Computed values

Within rev-vdW-DF2, CH3N(CH3)CH2C(CH3)O adsorbed on Al/Ni-terminated NiAl(110) is found to have a nearest-neighbour C_ads–Ni_surf distance of 1.97 angstrom, a nearest-neighbour O_ads–Al_surf distance of 1.94 angstrom, a nearest-neighbour N_ads–Al_surf distance of 2.18 angstrom, a maximum C-C bond length within the adsorbate of 1.53 angstrom, a length of the C–O bond in the adsorbed state of 1.49 angstrom and a longest carbon-nitrogen bond length in the adsorbate of 1.50 angstrom. Within PBEsol on rescaled r²SCAN geometries, a suspended (110)-oriented film, 0.27 nm in thickness, of cubic Ir (space group Fm-3m) (2-layer slab) (remark: this method missed its lab check on elements' work functions) is found to have an electron work function of 5.31 eV. gaseous WH(OH)Cl4 was studied in ωB97X-D3(BJ), where its molecular dipole moment equals 0.69 D. the reaction HMe-amd* → Me-amd* + H* on Si-terminated NiSi2(111) (HMe-amd: N,N'-dimethylacetamidine, Me-amd: N,N'-dimethylacetamidinate) was studied in harmonic transition-state theory on optB88-vdW//rev-vdW-DF2 (remark: the same calculation in rev-vdW-DF2 missed its lab check on barriers), where its log10(k1/s⁻¹), forward step, T = 200 °C equals 6.9, its log10(k1/s⁻¹), forward step, T = 300 °C equals 8.0, its log10(k1/s⁻¹), forward step, T = 400 °C equals 8.7, its log10 of the reverse rate constant in s⁻¹ at 300 °C, per site at unit coverages equals 4.3 and its log10 of the reactive sticking coefficient at 300 °C equals 0.0. the reaction of SiF2(OH)(CH3) with HF in water to give CH4 and SiF3(OH) (in pure water, 1 M undissociated molecules, continuum solvation only) was studied in ωB97M-V/SMD//B3LYP-D4 (remark: checked against only a few measurements; the continuum hydrates HF too weakly), where its Gibbs free energy change for the reaction at 25 °C equals -107.9 kJ/mol and its ΔE_elec of reaction equals -106.5 kJ/mol. A surface S atom (bonded to Ge, and to Si of the adsorbate; accepting an H bond from S; 0.1 Å below the adsorbate-free surface's top heavy atom) beside the adsorbed product of the step S-H* + SiMe3(NMe2) → S-SiMe3* + HNMe2 on Ge(100)-(2×1), with one SH and one H on each dimer, and every SH on the same side of the row (coverage 0.78 per nm²) was studied in PBEsol ΔSCF on r²SCAN+rVV10 geometries (remark: its lab check passed, but had no case like this; the product may have lower forms), where its S 2p3/2 binding energy (referenced to the vacuum level of the adsorbate-free surface, calibrated to one measured line) equals 166.59 eV. Within r2SCAN, a Ti_Hf center in tetragonal Hf1 O4 Si1 (space group I41/amd) (lowest-energy structure taken separately for each charge) (remark: not checked against measurements) is found to have a relaxation volume of the defect with charge -2, electron chemical potential at the VBM of 6.2 Å^3 and a relaxation volume of the defect with charge -2, electron chemical potential at the CBM of -1.7 Å^3. A C atom (bonded to H, 2 C and Mg; one of 5 alike) of intact adsorbed MgCp2 on hydroxylated m-HfO2(-111) with terminal and bridging OH coverages of 2.3 and 2.3 nm⁻² (adsorbed at a surface density of 0.76 × 10¹⁴ per cm²) was studied in PBEsol ΔSCF on r²SCAN+rVV10 geometries (remark: its lab check passed, but had no case like this; partly dissociated, with a bond stretched by over 18%), where its C 1s binding energy (referenced to the vacuum level of the adsorbate-free surface, calibrated to one measured line) equals 288.59 eV. Within RPBE, an isolated Ru adatom on W(110) with 25% Pt in the top layer (remark: not checked against measurements; the added element's arrangement is assumed) is found to have a minimum activation energy for surface diffusion by hopping of 1.254 eV and an activation energy for adatom exchange with a surface atom of 0.850 eV. Within rev-vdW-DF2, the reaction Rh(Me-amd)(CO)2* → Rh(CH3NC(CH2)NCH3)(CO)2* + H* on Si-terminated MnP-type RhSi(011) (axes b < a < c) (Me-amd: N,N'-dimethylacetamidinate) (remark: this method missed its lab check) is found to have a forward activation barrier from the adsorbed reactant of 1.11 eV and an apparent activation barrier, referenced to the gas-phase reactant of -2.51 eV. Within r2SCAN, a Na_Cu center in tetragonal Al2 Cu1 (space group I4/mcm) (element-rich limits at μi = μi(pure element) or where a vacancy formation energy reaches zero, other compounds neglected) (remark: not checked against measurements) is found to have a defect formation energy of dissolved Na, Cu-rich chemical potentials, bulk Na reference of 3.17 eV and a defect formation energy of dissolved Na, Al-rich chemical potentials, bulk Na reference of 2.69 eV. Within r2SCAN, a-Ga-Zn-O (Ga:Zn = 1:2) containing an F_i defect (-1 charge state, F as fluoride coordinated to one Ga (1.95 Å) and two Zn (2.09, 2.41 Å)) (remark: a learned potential made the glass) is found to have a maximum harmonic wavenumber ν̃_max of the defect atoms, host held fixed of 442 1/cm and a Bader charge of that F of -0.81 e. Within r²SCAN on r²SCAN+rVV10 geometries, the reaction Si-N + H2O → Si-OH + H-N of one molecule with one Si-N bond in amorphous SiBCN (hydrogen content 8 at.%, cell composition Si28B24N54C8H10) (one bond chosen for a low-lying TS, d(Si–N) = 1.84 Å, ∠Si–N–Si = 108° and 129° from this bond, 4 N on the attacked Si, 3 Si on the leaving N) (remark: not checked against measurements; the glass is a bond-switching model; this glass's gap and easiest reactions may be those of defects) is found to have a reactant complex energy with respect to the isolated molecule and the empty glass of -0.71 eV. A N_F center in fluorite CaF2 was studied in DD-RSH-CAM (remark: the carriers may be the host's own; a charge may not be stable; the host's gap may be too wide), where its charge-state transition level (+3/+4) referenced to the VBM equals 2.91 eV, its charge-state transition level (+3/+4) under the CBM equals 10.43 eV, its charge-state transition level (+2/+3) referenced to the VBM equals 4.63 eV and its charge-state transition level (+2/+3) under the CBM equals 8.71 eV. the gas-phase ion-pair formation e⁻ + Zr(vinyl)(OMe)3 → Zr(OMe)3⁺ + C2H3⁻ + e⁻ was studied in r²SCAN-D4//ωB97X-D3(BJ) (remark: not checked against measurements), where its thermochemical threshold Eth(0 K) equals 8.58 eV. Within LAK on r²SCAN geometries, an In atom (bonded to 5 O at 2.05 to 2.26 Å) in amorphous indium-zinc oxide (5:1 In:Zn) (defect-free, melt-quenched sample 2) (remark: such values missed their lab check, which had only other elements; a learned potential made the glass) is found to have a C_Q (e²qQ/h) of ¹¹⁵In of -155 MHz. Within G₀W₀@r²SCAN + r²SCAN relaxation energies, a C_i center in cubic Sc2O3 (space group Ia-3) (remark: a lower state may be missing; an unsure finite-size correction; the host's gap may be too narrow; not converged with the cell's size; not checked against measurements) is found to have a charge-state transition level (+2/+4) referenced to the VBM of 2.63 eV. Within r²SCAN with semicore states, an O atom (bonded to 4 In at 2.11 to 2.35 Å) (the lower in coupling of 2 such) in amorphous In-Ga-Zn oxide (In:Ga:Zn = 10:1:1) (defect-free, quenched sample 4) (remark: such values missed their lab check; a learned potential made the glass) is found to have an electric quadrupole coupling constant C_Q of the O-17 nucleus of 2.47 MHz. the gas-phase reaction Al(CH3CH(CH3)O)(CH3)2 + cyclo[OSiH2OSiH2OSiH2OSiH2] → Al(OSiH2OSiH2OSiH2OSiH2CH3)(CH3CH(CH3)O)(CH3) (second reactant: a molecular model of a siloxane ring of four Si; surface modeled: silica) was studied in PW6B95-D3(BJ)//ωB97X-D3(BJ) (remark: not checked against measurements), where its activation enthalpy at 298 K relative to the separated reactants on the singlet surface equals 4.5 kJ/mol. An O atom (neighbours Ga at 1.85 Å (which has 4 O), Zn at 1.94 Å (5 O), In at 2.13 Å (6 O)) in amorphous InGaZnO4 of low density (5.53 g/cm³) (defect-free, quenched sample 1, 1 eV broadening, energy scale calibrated to ZnO's measured peak) was studied in r²SCAN with half a core hole (remark: not checked against measurements; a learned potential made the glass), where its absolute height of the 1st of 2 peaks in the oxygen K-edge absorption spectrum equals 0.98 Mb and its O K-edge XAS peak cross-section (peak 2 of 2) equals 1.07 Mb. Within CCSD(T)//ωB97X-D3(BJ), the bimolecular gas-phase addition step H2O + MoO2Cl2 → MoO(OH)2Cl2 (remark: not checked against measurements) is found to have a heat of reaction ΔH at 298 K of 20.6 kJ/mol. Within ωB97M-V//ωB97X-D3(BJ), the gas-phase reaction HCl + cyclo[CH2SiH2CH2SiH2] → CH3SiH2CH2SiH2Cl (second reactant: a molecular model of a carbosilane ring of two Si; surface modeled: a low-k organosilicate) is found to have an Eckart tunneling coefficient of the highest-lying transition state at 100 °C of 1.1, an Eckart tunneling coefficient of the highest-lying transition state at 200 °C of 1, an Eckart tunneling coefficient of the highest-lying transition state at 300 °C of 1 and an Eckart tunneling coefficient of the highest-lying transition state at 400 °C of 1. cubic In3 S4 (space group Fd-3m) (relaxed using the r2SCAN functional) was studied in LAK, where its mean Fermi velocity vF equals 6.06 ×10⁵ m/s. the Al(CH3)3* + Ti(CH3)Cl3* ⟶ Al(CH3)3Cl* + Ti(CH3)Cl2* step at the Al-terminated γ-TiAl (110) slab was studied in harmonic transition-state theory on RPBE//rev-vdW-DF2 (remark: close to its periodic image, so may depend on the cell's size; only an estimate, as no saddle converged; further bonds break past the saddle), where its base-10 logarithm of the per-site forward rate constant in s⁻¹ at 200 °C and unit coverages equals -5.6, its base-10 logarithm of the per-site forward rate constant in s⁻¹ at 300 °C and unit coverages equals -2.5 and its base-10 logarithm of the per-site forward rate constant in s⁻¹ at 400 °C and unit coverages equals -0.3.